Computed values

compound; symmetry; system; functional; remark; result
Ge3Sb4O12; I-43d; (110) surface, ending in O over half a plane of Sb, O and Ge, from the bulk band edges; r2SCAN; -; ionization energy 6.71 eV
Ti6AlSi(0001) slab; P-6m2, No. 187; outermost layer Ti3Al, subsurface Ti3Si; r2SCAN; -; vacuum work function 4.38 eV
KPr(SO4)2; P-1, No. 2; neutral potassium vacancy, potassium chemical potential at its upper limit; r2SCAN; -; "defect formation energy (no ionic relaxation) 6.60 eV; ΔM_tot (excluding 4f moments) 1 Bohr magnetons"
tetragonal double perovskite Sr2GaSbO6; -; -; r2SCAN; -; cell volume per atom 12.2 Å3/atom
perovskite CaTiO3; Pnma, No. 62; calcium antisite on the titanium site; r2SCAN with HSE06 band edges; "further charges may be stable; By its imaginary polar vibration the perfect crystal would distort at 0 K, and these numbers are for the undistorted form"; "number of unpaired electrons in the 0 charge state 0.00; number of unpaired electrons in the -1 charge state 1; number of unpaired electrons in the -2 charge state 0.00"
AgMoO2(PO4); P2_1/c, No. 14; strontium on the silver site, at (0.08, 0.21, 0.13), Wyckoff 4e, for the growth condition that minimizes the defect's E_f; r2SCAN with HSE06 band edges; further charges may be stable; "defect formation energy ΔH_D,q (q = +1, E_F = E_V) -1.79 eV; defect formation energy ΔH_D,q (q = 0, E_F = E_V) 0.64 eV"
Mg4TeSe2S; P-4m2; Te vacancy, in the growth that favours it most; r2SCAN+rVV10 with HSE06 band edges; -; E_form (E_F at midgap) 1.35 eV
Sc6GeS4(130) slab; Cmcm, No. 63; outermost layer a half-occupied layer of ScGe, subsurface Sc; r2SCAN; -; "outward displacement of the outermost Ge atoms relative to the slab centre 0.01 Å; outward displacement of the outermost Sc atoms relative to the slab centre -0.31 Å"
BaAlNbO5; C2/c, No. 15; niobium antisite on the aluminum site; DD-RSH-CAM; further charges may be stable; "trap level E_t − E_v (+2/+1) 4.62 eV; trap depth E_c − E_t (+2/+1) 1.26 eV"
K2Sn(NH2)6(0001) slab; R-3, No. 148; outermost layer K, subsurface 3 H; r2SCAN; -; surface energy 0.15 J m-2
C4H8K2N4NiO10(001) slab; P2_1/c, No. 14; outermost layer H (out of H2ON), subsurface HO, a half-occupied layer of O, a half-occupied layer of O, N, K, HON (out of H2ON) and C, from the bulk band edges; r2SCAN+U+rVV10; -; conduction band minimum below the vacuum level 2.60 eV
Ba2TiS4; Pnma, No. 62; niobium on the titanium site; r2SCAN+rVV10 with HSE06 band edges; further charges may be stable; luminescence band width at room temperature for capture of a hole by the defect with charge 0 0.40 eV